Simulation summary

gas-phase dissociative electron attachment e⁻ + EtCOMe → CH3C(O)CH2⁻ + CH3, parent molecule: 2-butanone
functional: CCSD(T)//ωB97X-D3(BJ)
remark: not checked against measurements
thermodynamic threshold (T = 0 K): 1.85 eV

the gas-phase ion-pair formation e⁻ + Et2S → CH3CH2S⁻ + C2H5⁺ + e⁻, parent molecule: diethyl sulfide
functional: CCSD(T)//ωB97X-D3(BJ)
remark: not checked against measurements
thermodynamic threshold (T = 0 K): 9.23 eV

dissociative attachment process e + MoF4 → F⁻ + MoF3 in the gas phase
functional: r²SCAN-D4//ωB97X-D3(BJ)
remark: not checked against measurements
thermodynamic threshold (T = 0 K): 1.42 eV

the gas-phase dissociative ionization e⁻ + MoH6 → MoH5 + H⁺ + 2 e⁻
functional: PBE0-D3(BJ)//ωB97X-D3(BJ)
remark: not checked against measurements
thermodynamic threshold (T = 0 K): 16.12 eV

W(NH2)⁺ + F + 2e⁻ channel in electron ionization of gaseous WF(NH2)
functional: B2GP-PLYP-D3(BJ)//ωB97X-D3(BJ)
remark: not checked against measurements; a ground state's spin is unsure
thermodynamic threshold (T = 0 K): 12.96 eV

the gas-phase dissociative electron attachment e⁻ + AsF2Br → AsFBr⁻ + F
functional: CCSD(T)//ωB97X-D3(BJ)
remark: not checked against measurements; a ground state's spin is unsure
thermodynamic threshold (T = 0 K): 3.14 eV

the gas-phase dissociative electron attachment e⁻ + GeHBr2 → GeBr2 + H⁻
functional: CCSD(T)//ωB97X-D3(BJ)
remark: not checked against measurements
thermodynamic threshold (T = 0 K): 0.64 eV

the gas-phase dissociative ionization e⁻ + WOCl4(PMe3) → WOCl3(PMe3) + Cl⁺ + 2 e⁻
functional: ωB97M-V//ωB97X-D3(BJ)
remark: not checked against measurements
thermodynamic threshold (T = 0 K): 15.04 eV

SiF⁺ + H + 2e⁻ channel in electron ionization of gaseous SiHF
functional: ωB97M-V//ωB97X-D3(BJ)
remark: not checked against measurements
thermodynamic threshold (T = 0 K): 10.34 eV

gas-phase dissociative ionization e⁻ + Ti(vinyl)Cl3 → Ti(vinyl)Cl2 + Cl⁺ + 2 e⁻
functional: ωB97M-V//ωB97X-D3(BJ)
remark: not checked against measurements
thermodynamic threshold (T = 0 K): 16.80 eV

gas-phase dissociative electron attachment e⁻ + TaEtCl → TaCl + C2H5⁻
functional: ωB97M-V//ωB97X-D3(BJ)
remark: not checked against measurements; a ground state's spin is unsure
thermodynamic threshold (T = 0 K): 3.41 eV

gas-phase dissociative electron attachment e⁻ + BMe2Cl → BMe2 + Cl⁻
functional: B2GP-PLYP-D3(BJ)//ωB97X-D3(BJ)
remark: not checked against measurements
thermodynamic threshold (T = 0 K): 1.77 eV

gas-phase EI fragmentation pathway PCl2Br + e⁻ → PClBr + Cl⁺ + 2e⁻
functional: B2GP-PLYP-D3(BJ)//ωB97X-D3(BJ)
remark: not checked against measurements
thermodynamic threshold (T = 0 K): 16.04 eV

gas-phase dissociative ionization e⁻ + aniline → Ph + NH2⁺ + 2 e⁻
functional: CCSD(T)//ωB97X-D3(BJ)
thermodynamic threshold (T = 0 K): 15.52 eV

gas-phase ion-pair formation e⁻ + GaMe3(CO) → GaMe2(CO)⁺ + CH3⁻ + e⁻
functional: PBE0-D3(BJ)//ωB97X-D3(BJ)
remark: not checked against measurements
thermodynamic threshold (T = 0 K): 8.85 eV

gas-phase EI fragmentation pathway WO2H + e⁻ → W(O)H + O⁺ + 2e⁻
functional: B2GP-PLYP-D3(BJ)//ωB97X-D3(BJ)
remark: not checked against measurements
thermodynamic threshold (T = 0 K): 21.22 eV

the gas-phase dissociative electron attachment e⁻ + HONO → NO + OH⁻, parent molecule: nitrous acid
functional: CCSD(T)//ωB97X-D3(BJ)
remark: not checked against measurements
thermodynamic threshold (T = 0 K): 0.23 eV

gas-phase dissociative electron attachment e⁻ + In(allyl)Me2 → In(allyl)Me⁻ + CH3
functional: CCSD(T)//ωB97X-D3(BJ)
remark: not checked against measurements; a structure keeps a stray imaginary mode
thermodynamic threshold (T = 0 K): 1.01 eV

ion-pair production in the gas phase (e + OsF4 → OsF3⁺ + F⁻ + e)
functional: CCSD(T)//ωB97X-D3(BJ)
remark: not checked against measurements; a ground state's spin is unsure
thermodynamic threshold (T = 0 K): 10.73 eV

the gas-phase ion-pair formation e⁻ + FeF2(CO)2 → FeF2(CO)⁻ + CO⁺ + e⁻
functional: PBE0-D3(BJ)//ωB97X-D3(BJ)
remark: not checked against measurements
thermodynamic threshold (T = 0 K): 12.75 eV

gas-phase dissociative electron attachment e⁻ + SeH(NEtMe) → Se(NEtMe) + H⁻
functional: r²SCAN-D4//ωB97X-D3(BJ)
remark: not checked against measurements
thermodynamic threshold (T = 0 K): 1.93 eV

the gas-phase dissociative electron attachment e⁻ + RuI → Ru + I⁻
functional: B2GP-PLYP-D3(BJ)//ωB97X-D3(BJ)
remark: not checked against measurements; an atom's spin-orbit lowering may be too small
thermodynamic threshold (T = 0 K): -0.30 eV

the gas-phase dissociative ionization e⁻ + GeF2(OH) → GeF2⁺ + OH + 2 e⁻
functional: PBE0-D3(BJ)//ωB97X-D3(BJ)
remark: not checked against measurements
thermodynamic threshold (T = 0 K): 13.36 eV

the gas-phase ion-pair formation e⁻ + PdMe2 → PdMe⁺ + CH3⁻ + e⁻
functional: r²SCAN-D4//ωB97X-D3(BJ)
remark: not checked against measurements
thermodynamic threshold (T = 0 K): 10.38 eV

dissociative attachment process e + BF2(OH2) → F⁻ + BF(OH2) in the gas phase
functional: ωB97M-V//ωB97X-D3(BJ)
remark: not checked against measurements; a ligand is only loosely held, with no true bond
thermodynamic threshold (T = 0 K): 1.56 eV

dissociative ionization of gaseous SiF3(SH) by electron impact to give SiF3 + SH⁺ + 2 e⁻
functional: ωB97M-V//ωB97X-D3(BJ)
remark: not checked against measurements
thermodynamic threshold (T = 0 K): 14.58 eV

dissociative attachment process e + ScOCl → Cl⁻ + ScO in the gas phase
functional: r²SCAN-D4//ωB97X-D3(BJ)
remark: not checked against measurements
thermodynamic threshold (T = 0 K): 1.27 eV

gas-phase ion-pair formation e⁻ + MoCp2(NH2) → MoCp(NH2)⁺ + Cp⁻ + e⁻
functional: B2GP-PLYP-D3(BJ)//ωB97X-D3(BJ)
remark: not checked against measurements
thermodynamic threshold (T = 0 K): 7.91 eV

gas-phase dissociative electron attachment e⁻ + RhCp(CO)(PMe3) → Rh(CO)(PMe3)⁻ + Cp
functional: ωB97M-V//ωB97X-D3(BJ)
remark: not checked against measurements
thermodynamic threshold (T = 0 K): 2.83 eV

gas-phase dissociative ionization e⁻ + GeMe3Et → GeMe3⁺ + C2H5 + 2 e⁻
functional: PBE0-D3(BJ)//ωB97X-D3(BJ)
remark: not checked against measurements
thermodynamic threshold (T = 0 K): 9.42 eV

CFI⁺ + Cl + 2e⁻ channel in electron ionization of gaseous CFClI
functional: B2GP-PLYP-D3(BJ)//ωB97X-D3(BJ)
remark: not checked against measurements
thermodynamic threshold (T = 0 K): 11.93 eV

the gas-phase dissociative electron attachment e⁻ + ZnEt2(py) → ZnEt(py)⁻ (as loosely held pieces) + C2H5, py: pyridine
functional: B2GP-PLYP-D3(BJ)//ωB97X-D3(BJ)
remark: not checked against measurements
thermodynamic threshold (T = 0 K): 2.15 eV